First-principles data

Calculations on AgBa$_{2}$Ga$_{3}$In$_{4}$ (space group #115) with r2SCAN yield an average partial charge on barium by Bader partitioning of 1.24 e, an average partial charge on silver by Bader partitioning of -0.54 e, an average partial charge on indium by Bader partitioning of -0.15 e and an average partial charge on gallium by Bader partitioning of -0.45 e.

With r2SCAN, we obtain for TeTi$_{2}$Zr (space group #63) an average partial charge on zirconium by Bader partitioning of 0.84 e, an average partial charge on titanium by Bader partitioning of 0.52 e and an average partial charge on tellurium by Bader partitioning of -1.88 e.

With r2SCAN+rVV10, we obtain for C$_{14}$H$_{10}$CdN$_{6}$Zn (space group #66) an average partial charge on cadmium by Bader partitioning of 1.37 e, an average partial charge on zinc by Bader partitioning of 1.09 e, an average partial charge on carbon by Bader partitioning of 0.37 e, an average partial charge on nitrogen by Bader partitioning of -1.41 e and an average partial charge on hydrogen by Bader partitioning of 0.08 e.

With r2SCAN, we obtain for Ag$_{2}$IrMg$_{8}$ (space group #71) an average partial charge on magnesium by Bader partitioning of 1.44 e, an average partial charge on iridium by Bader partitioning of -5.33 e and an average partial charge on silver by Bader partitioning of -3.09 e.

With r2SCAN, we obtain for CuLa$_{2}$Rh$_{3}$ (space group #166) an average partial charge on lanthanum by Bader partitioning of 1.31 e, an average partial charge on rhodium by Bader partitioning of -0.81 e and an average partial charge on copper by Bader partitioning of -0.19 e.

Calculations on Rb$_{2}$S$_{2}$O$_{3}$·H$_{2}$O (space group #12) with r2SCAN yield an average partial charge on rubidium by Bader partitioning of 0.89 e, an average partial charge on hydrogen by Bader partitioning of 0.57 e, an average partial charge on sulfur by Bader partitioning of 1.28 e and an average partial charge on oxygen by Bader partitioning of -1.37 e.

With r2SCAN+U, we obtain for MgO$_{10}$P$_{2}$V$_{2}$ (space group #1) an average partial charge on magnesium by Bader partitioning of 1.78 e, an average partial charge on vanadium by Bader partitioning of 2.28 e, an average partial charge on phosphorus by Bader partitioning of 3.89 e and an average partial charge on oxygen by Bader partitioning of -1.41 e.

Calculations on F$_{6}$Fr$_{2}$Mo (space group #139) with r2SCAN+U yield an average partial charge on francium by Bader partitioning of 0.96 e, an average partial charge on molybdenum by Bader partitioning of 2.59 e and an average partial charge on fluorine by Bader partitioning of -0.75 e.

Calculations on Al$_{5}$Mg (space group #187) with r2SCAN yield an average partial charge on magnesium by Bader partitioning of 1.39 e and an average partial charge on aluminum by Bader partitioning of -0.28 e.

With r2SCAN, we obtain for trilithium heptaphosphide (space group #19) an average partial charge on lithium by Bader partitioning of 0.89 e and an average partial charge on phosphorus by Bader partitioning of -0.38 e.

Calculations on Fe$_{2}$Mn$_{10}$Y (space group #20) with r2SCAN yield an average partial charge on yttrium by Bader partitioning of 1.64 e, an average partial charge on manganese by Bader partitioning of -0.04 e and an average partial charge on iron by Bader partitioning of -0.62 e.

Calculations on H$_{7}$IrRb$_{2}$ (space group #15) with r2SCAN yield an average partial charge on rubidium by Bader partitioning of 0.84 e, an average partial charge on iridium by Bader partitioning of 0.29 e and an average partial charge on hydrogen by Bader partitioning of -0.28 e.

With r2SCAN+rVV10, we obtain for C$_{9}$H$_{8}$N$_{2}$O$_{2}$S (space group #4) an average partial charge on carbon by Bader partitioning of 0.30 e, an average partial charge on hydrogen by Bader partitioning of 0.13 e, an average partial charge on oxygen by Bader partitioning of -1.14 e, an average partial charge on nitrogen by Bader partitioning of -0.81 e and an average partial charge on sulfur by Bader partitioning of 0.12 e.

Calculations on WMoCr (space group P3m1) with r2SCAN yield an average partial charge on tungsten by Bader partitioning of -0.25 e, an average partial charge on molybdenum by Bader partitioning of -0.03 e and an average partial charge on chromium by Bader partitioning of 0.28 e.

Calculations on Au$_{4}$Ge$_{3}$Sr (space group #123) with r2SCAN yield an average partial charge on strontium by Bader partitioning of 1.46 e, an average partial charge on gold by Bader partitioning of -0.52 e and an average partial charge on germanium by Bader partitioning of 0.21 e.

With r2SCAN+rVV10, we obtain for CrMn$_{2}$Na$_{3}$Te$_{6}$ (space group #12) an average partial charge on sodium by Bader partitioning of 0.84 e, an average partial charge on manganese by Bader partitioning of 1.00 e, an average partial charge on chromium by Bader partitioning of 1.06 e and an average partial charge on tellurium by Bader partitioning of -0.93 e.

Calculations on AlI$_{6}$O$_{18}$Rb$_{2}$ (space group #148) with r2SCAN yield an average partial charge on rubidium by Bader partitioning of 0.90 e, an average partial charge on aluminum by Bader partitioning of 2.61 e, an average partial charge on iodine by Bader partitioning of 2.74 e and an average partial charge on oxygen by Bader partitioning of -1.16 e.

With r2SCAN, we obtain for Zr3NbMn8 (space group Cm) an average partial charge on zirconium by Bader partitioning of 1.22 e, an average partial charge on niobium by Bader partitioning of 0.41 e and an average partial charge on manganese by Bader partitioning of -0.51 e.

With r2SCAN+rVV10, we obtain for Bi$_{3}$Pt$_{2}$Sn (space group #6) an average partial charge on platinum by Bader partitioning of -0.96 e, an average partial charge on tin by Bader partitioning of 0.66 e and an average partial charge on bismuth by Bader partitioning of 0.42 e.

Calculations on Sc2PtSi2 (space group P4/mbm) with r2SCAN yield an average partial charge on scandium by Bader partitioning of 1.50 e, an average partial charge on platinum by Bader partitioning of -1.95 e and an average partial charge on silicon by Bader partitioning of -0.52 e.

With r2SCAN, we obtain for AsCePd (space group #194) an average partial charge on cerium by Bader partitioning of 1.62 e, an average partial charge on palladium by Bader partitioning of -0.66 e and an average partial charge on arsenic by Bader partitioning of -0.96 e.

Calculations on AsBa$_{4}$ClI$_{2}$ (space group #10) with r2SCAN+rVV10 yield an average partial charge on barium by Bader partitioning of 1.22 e, an average partial charge on arsenic by Bader partitioning of -1.99 e, an average partial charge on iodine by Bader partitioning of -0.95 e and an average partial charge on chlorine by Bader partitioning of -0.99 e.

Calculations on Sc2IrAl (space group P4/mmm) with r2SCAN yield an average partial charge on scandium by Bader partitioning of 1.50 e, an average partial charge on iridium by Bader partitioning of -2.07 e and an average partial charge on aluminum by Bader partitioning of -0.94 e.

With r2SCAN, we obtain for RuV$_{7}$ (space group #229) an average partial charge on vanadium by Bader partitioning of 0.27 e and an average partial charge on ruthenium by Bader partitioning of -1.88 e.